{"formula": "V5Mo2", "sg": "C2/m", "xc": "PET-OMat-S (machine-learned potential)", "volume per atom [Å3/atom]": 14}
{"formula": "Ba6SrCa5Mg4", "sg": "C2/m", "xc": "r2SCAN", "mean density of states in a window of roughly ±0.4 eV centred on E_F [states/eV per atom]": 1.124, "energy of mixing ΔE_mix (reference states: Ba3Sr3Mg2 and Ba3Ca3Mg2, both in space group Immm) [meV/atom]": 0.314}
{"formula": "Hf3Se2", "case": "Vac_Hf⁰ center (10-fold site) in a sheet, Hf-rich environment, 20 atoms per supercell", "xc": "PBEsol", "E_form [eV]": 3.7}
{"formula": "Mn2O8Sn3", "sg": "C2/m, #12", "xc": "PBEsol", "longitudinal sound velocity v_l (polycrystalline) [km/s]": 5.421, "polycrystalline shear wave velocity [km/s]": 2.468, "Debye temperature from elastic constants [K]": 353.5}
{"formula": "CaLa2Pd", "sg": "Pnma, #62", "xc": "PBEsol", "volume per atom [Å3/atom]": 30}
{"formula": "Nb2N3", "sg": "Pnma", "xc": "r2SCAN+SOC", "remark": "doubtful: it includes the strain energy of another functional's geometry", "formation energy per atom [eV atom⁻¹]": -1.1}
{"formula": "C8Ta5VW2", "sg": "Cm, #8", "case": "Va_C⁰ center (next to 3 Ta and 3 W), 48-atom host supercell", "xc": "mBEEF", "mean density of states in a window of roughly ±0.4 eV centred on E_F [states/eV per atom]": 0.349}
{"formula": "Pt9SnZn2", "sg": "P4/mmm, #123", "case": "Cu_Pt center (site 1 of 4), substituted fraction x = 1/18", "xc": "MACE-MPA-0 (machine-learned potential)", "energy of substitution [eV]": 0.1}